Simulation summary

## W3HfN2 [P4mm], Bi-on-W substitution (site 3 of 3), 4.17% Bi substitution
PBEsol results
D(E) averaged from about 0.4 eV below to about 0.4 eV above EF: 0.321 states/eV per atom